Within r²SCAN with semicore states, an In atom (bonded to 5 O at 2.06 to 2.27 Å) in amorphous In-Ga-Zn-O (In:Ga:Zn = 2:3:1) (defect-free, quenched sample 6) (remark: such values missed their lab check, which had only other elements; a learned potential made the glass) is found to have a ¹¹⁵In nuclear quadrupole coupling constant (C_Q) of -248 MHz.
An In atom (bonded to 6 O at 2.09 to 2.57 Å) in amorphous In-Ga-Zn-O (In:Ga:Zn = 3:2:1) (defect-free, quenched sample 8) was studied in LAK on r²SCAN geometries (remark: such values missed their lab check, which had only other elements; a learned potential made the glass), where its ¹¹⁵In nuclear quadrupole coupling constant (C_Q) equals -195 MHz.
An In atom (bonded to 6 O at 2.12 to 2.30 Å) in amorphous In-Ga-Zn-O (In:Ga:Zn = 1:2:1) (defect-free, quenched sample 6) was studied in LAK on r²SCAN geometries (remark: such values missed their lab check, which had only other elements; a learned potential made the glass; the sign means little, as η is near 1), where its ¹¹⁵In nuclear quadrupole coupling constant (C_Q) equals 183 MHz.
Within r²SCAN with semicore states, an In atom (bonded to 5 O at 2.07 to 2.26 Å) in amorphous In-Ga-Zn oxide (In:Ga:Zn = 2:1:3) (defect-free, quenched sample 7) (remark: such values missed their lab check, which had only other elements; a learned potential made the glass) is found to have a ¹¹⁵In nuclear quadrupole coupling constant (C_Q) of 195 MHz.
Within LAK on r²SCAN geometries, an In atom (bonded to 5 O at 2.09 to 2.21 Å) in amorphous In-Ga oxide (In:Ga = 2:1) (defect-free, quenched sample 3) (remark: such values missed their lab check, which had only other elements; a learned potential made the glass) is found to have a ¹¹⁵In nuclear quadrupole coupling constant (C_Q) of 206 MHz.
An In atom (bonded to 6 O; 3.83 Å from the defect) (the higher in coupling of 2 such) at an O vacancy holding one H (charge +1; as H on metal; the missing O was bonded to 2 In and 1 Zn; nearest metals Zn at 1.9 Å, In at 2.2 Å, In at 2.6 Å, Zn at 2.7 Å and In at 3.3 Å) in amorphous In-Zn mixed oxide with a molar In-to-Zn ratio of 5:1 was studied in HSE06 on r²SCAN geometries (remark: such values missed their lab check, which had only other elements; a learned potential made the glass; includes a lasting rearrangement of the glass), where its ¹¹⁵In nuclear quadrupole coupling constant (C_Q) equals 270 MHz.
An In atom (bonded to 5 O; 2.84 Å from the defect) at interstitial H (charge -1; as a hydroxyl; nearest metals In at 2.5 Å, In at 2.7 Å, In at 2.8 Å, In at 2.9 Å and In at 2.9 Å) in In2O3 with an amorphous structure was studied in LAK on r²SCAN geometries (remark: such values missed their lab check, which had only other elements; a learned potential made the glass; it may ionize in a larger cell; metals trap two of the electrons, and in HSE06 such forms are almost never as stable as charge +1; includes a lasting rearrangement of the glass), where its ¹¹⁵In nuclear quadrupole coupling constant (C_Q) equals -155 MHz.
Within LAK on r²SCAN geometries, an In atom (bonded to 5 O; 3.66 Å from the defect) at an O vacancy with one H 3.4 Å away (charge -1; as H on metal; the missing O was bonded to 2 In, 1 Ga and 1 Zn; the metals nearest to the vacant site are In at 1.9 Å, In at 1.9 Å, In at 2.5 Å, Zn at 2.5 Å and Ga at 3.3 Å) in amorphous In-Ga-Zn-O (In:Ga:Zn = 3:1:1) (remark: such values missed their lab check, which had only other elements; a learned potential made the glass; metals trap two of the electrons, and in HSE06 such forms are almost never as stable as charge +1) is found to have a ¹¹⁵In nuclear quadrupole coupling constant (C_Q) of 312 MHz.
Within LAK on r²SCAN geometries, an In atom (bonded to 5 O at 2.00 to 2.34 Å) in amorphous In-Ga mixed oxide with a molar In-to-Ga ratio of 1:1 (defect-free, quenched sample 6) (remark: such values missed their lab check, which had only other elements; a learned potential made the glass) is found to have a ¹¹⁵In nuclear quadrupole coupling constant (C_Q) of -301 MHz.
Within HSE06 on r²SCAN geometries, an In atom (bonded to 5 O; to 6 O without the defect; 2.26 Å from the defect) at an O vacancy (charge +2; the missing O was bonded to 2 In and 1 Ga; nearest metals In at 2.3 Å, Ga at 2.3 Å, In at 2.4 Å, Ga at 3.2 Å and In at 3.4 Å) in amorphous In-Ga mixed oxide with a molar In-to-Ga ratio of 3:1 (remark: such values missed their lab check, which had only other elements; a learned potential made the glass; includes a lasting rearrangement of the glass) is found to have a ¹¹⁵In nuclear quadrupole coupling constant (C_Q) of 330 MHz.
Within LAK on r²SCAN geometries, an In atom (bonded to 5 O at 2.11 to 2.30 Å) in amorphous In-Zn mixed oxide with a molar In-to-Zn ratio of 2:1 (defect-free, quenched sample 4) (remark: such values missed their lab check, which had only other elements; a learned potential made the glass; the sign means little, as η is near 1) is found to have a ¹¹⁵In nuclear quadrupole coupling constant (C_Q) of 230 MHz.
An In atom (neighbours O at 1.99, 2.03, 2.10 and 2.12 Å; nearest metal Zn at 2.88 Å; 2.44 Å from the defect) at an O vacancy (charge +2; the missing O was bonded to 2 In and 2 Zn; nearest metals In at 2.4 Å, In at 2.7 Å, Zn at 2.7 Å, Zn at 2.7 Å and Zn at 2.7 Å) in amorphous In-Zn mixed oxide with a molar In-to-Zn ratio of 1:1 was studied in r²SCAN (remark: such values missed their lab check, which had only other elements; a learned potential made the glass), where its ¹¹⁵In nuclear quadrupole coupling constant (C_Q) equals -373 MHz and its η (EFG) equals 0.45.
An In atom (bonded to 7 O; to 6 O without the defect; 2.68 Å from the defect) at interstitial H (charge -1; as a hydroxyl; nearest metals Zn at 2.2 Å, Zn at 2.4 Å, Zn at 2.5 Å, In at 2.7 Å and In at 2.7 Å) in amorphous In-Zn mixed oxide with a molar In-to-Zn ratio of 1:2 was studied in HSE06 on r²SCAN geometries (remark: such values missed their lab check, which had only other elements; a learned potential made the glass; metals trap two of the electrons, and in HSE06 such forms are almost never as stable as charge +1; includes a lasting rearrangement of the glass), where its ¹¹⁵In nuclear quadrupole coupling constant (C_Q) equals -151 MHz.
Within LAK on r²SCAN geometries, an In atom (bonded to 6 O at 2.13 to 2.36 Å) in amorphous In-Ga-Zn-O (In:Ga:Zn = 10:1:1) (defect-free, quenched sample 5) (remark: such values missed their lab check, which had only other elements; a learned potential made the glass) is found to have a ¹¹⁵In nuclear quadrupole coupling constant (C_Q) of -135 MHz.
An In atom (bonded to 5 O and 1 H; to 6 O without the defect; 2.08 Å from the defect) at an O vacancy with one H 3.3 Å away (charge -1; as H on metal; the missing O was bonded to 3 In and 1 Zn; the metals nearest to the vacant site are In at 1.7 Å, In at 2.1 Å, In at 2.5 Å, In at 2.7 Å and Zn at 3.7 Å) in amorphous In-Ga-Zn-O (In:Ga:Zn = 3:1:2) was studied in r²SCAN (remark: such values missed their lab check, which had only other elements; a learned potential made the glass; it may ionize in a larger cell; metals trap two of the electrons, and in HSE06 such forms are almost never as stable as charge +1), where its ¹¹⁵In nuclear quadrupole coupling constant (C_Q) equals -174 MHz and its η (EFG) equals 0.89.
An In atom (bonded to 6 O; 2.86 Å from the defect) at interstitial H (charge -1; as a hydroxyl; nearest metals Zn at 2.6 Å, In at 2.6 Å, In at 2.9 Å, In at 2.9 Å and In at 3.0 Å) in amorphous In-Ga-Zn-O (In:Ga:Zn = 2:1:2) was studied in r²SCAN (remark: such values missed their lab check, which had only other elements; a learned potential made the glass; it may ionize in a larger cell; metals trap two of the electrons, and in HSE06 such forms are almost never as stable as charge +1), where its ¹¹⁵In nuclear quadrupole coupling constant (C_Q) equals -189 MHz and its η (EFG) equals 0.72.